First-principles data

With RPBE + harmonic transition-state theory on rescaled r²SCAN geometries and vibrations, we obtain for H migration by the interstitial mechanism in IrSi in Pnma (no tunneling, in the fastest direction, along [010]) (remark: not checked against measurements) a log10 of the diffusivity in m²/s (100 °C) of -12.1, a log10 of the diffusivity in m²/s (400 °C) of -9.6, a log10 of the diffusivity in m²/s (800 °C) of -8.4, an activation energy of diffusion (Arrhenius slope at 400 °C) of 0.41 eV and a log10 of the diffusion prefactor D0 in m²/s (400 °C) of -6.5.
With r²SCAN+rVV10 on rescaled rev-vdW-DF2 geometries, we obtain for one nickel atom replacing silicon 2.1 Å into CsCl-type RuSi from the (110) facet terminated by ruthenium and silicon (remark: the same calculation in rev-vdW-DF2 missed its lab check on pure metals) a substitution energy (Ni taken from ferromagnetic solid Ni, Si returned to solid Si) of 1.44 eV and a segregation energy (from the like site 4.2 Å deep, negative if this site is favored) of -0.03 eV.
Calculations on the reaction Mo(N(CH3)2)(NH3)* → Mo(N(CH3)2)* + NH3* on Mo/N-terminated β-Mo2N(001) with harmonic transition-state theory on RPBE//rev-vdW-DF2 (remark: the program warned about an electronic state) yield a log10 of the backward rate constant in s⁻¹ (300 °C, per site at unit coverages) of 6.5.
With HSE06, we obtain for wurtzite Al0.67Sc0.33N co-doped with Ca (2.08% of cation sites) and Ti (2.08% of cation sites) (zero pressure, one Al30Sc16TiCaN48 SQS, single-domain state) (remark: not checked against measurements) a piezoelectric constant e33 of 2.62 C/m², a piezoelectric constant e31 of -0.68 C/m², a piezoelectric constant e15 of -0.23 C/m² and a piezoelectric constant e31,f of a clamped film of -2.46 C/m².
Calculations on the gas-phase dissociative electron attachment e⁻ + ReO2Me → Re(O)Me⁻ + O with PBE0-D3(BJ)//ωB97X-D3(BJ) (remark: not checked against measurements; a ground state's spin is unsure) yield a thermochemical threshold energy at 0 K of 5.71 eV.
With r²SCAN+rVV10 + transition-state theory with a kT/h prefactor, we obtain for a Ge dangling bond back-bonded to three Ge atoms near the GeO2/Ge(001) interface (0.9 Å into the Ge from interface 1, total charge 0, reaction: Ge• + HF → Ge-F + H) (remark: one path at one site in one model; a route with other bond changes is lower; may include a change elsewhere in the stack; not checked against measurements) a log10 of the zero-point-corrected forward rate per second (at 125 °C) of -7.2 and a log10 of the zero-point-corrected forward rate per second (at 400 °C) of 1.3.
With harmonic transition-state theory on r²SCAN+rVV10//rev-vdW-DF2, we obtain for the reaction CH3CH(CH3)NCHCHNC(CH)CH3* → CH3CH(CH3)NCCHNC(CH)CH3* + H* on Al/Co-terminated CoAl(110) (remark: the same calculation in rev-vdW-DF2 missed its lab check on barriers; the program warned about an electronic state; the slab's lower magnetic state isn't used) a log10 of the forward rate constant in s⁻¹ (200 °C) of 6.5, a log10 of the forward rate constant in s⁻¹ (300 °C) of 7.7, a log10 of the forward rate constant in s⁻¹ (400 °C) of 8.6 and a log10 of the backward rate constant in s⁻¹ (300 °C, per site at unit coverages) of 1.7.
With HSE06, we obtain for Ge-site Zn in α-GeSe in Pnma, No. 62 (remark: a charge may not be stable) a highest stable charge of 0.00 e and a lowest stable charge of -2 e.
With RPBE on rescaled rev-vdW-DF2 geometries, we obtain for substitutional S at the Al site 2.5 Å below the Al/Sc-terminated Al3Sc(111) surface (remark: the same calculation in rev-vdW-DF2 missed its lab check on pure metals) a substitution energy (S taken from gaseous H2S minus H2, Al returned to solid Al) of 0.30 eV and a segregation energy (from the like site 4.9 Å deep, negative if this site is favored) of -0.35 eV.
Calculations on an In atom (bonded to 6 O at 2.17 to 2.26 Å) in amorphous In-Ga oxide (In:Ga = 1:2) (defect-free, quenched sample 2) with LAK on r²SCAN geometries (remark: such values missed their lab check, which had only other elements; a learned potential made the glass) yield a quadrupole coupling C_Q of ¹¹⁵In of 135 MHz.
Calculations on LaRh3 in R-3m, No. 166 (relaxed using the r2SCAN functional) with HSE06 + Boltzmann transport with a constant mean free path (remark: the same calculation in r2SCAN missed its lab check) yield an ordinary weak-field Hall coefficient at 295 K (negative if electron-like) (field along a) of 0.388 ×10⁻¹⁰ m³/C, an ordinary weak-field Hall coefficient at 295 K (negative if electron-like) (field along c) of 1.11 ×10⁻¹⁰ m³/C and an ordinary weak-field Hall coefficient at 295 K (negative if electron-like) (averaged over directions) of 0.627 ×10⁻¹⁰ m³/C.
Calculations on a pair made of a substitutional N impurity and a substitutional As impurity in diamond (C) (charge 0, Cs symmetry, atom: the defect's N, with 2 C and 1 As as neighbours) with r²SCAN (remark: further local modes may be missing) yield a single-atom (Einstein) wavenumber (stiffest axis, with all other atoms held) of 1161 cm-1, a single-atom (Einstein) wavenumber (middle axis, with all other atoms held) of 1112 cm-1 and a single-atom (Einstein) wavenumber (softest axis, with all other atoms held) of 568 cm-1.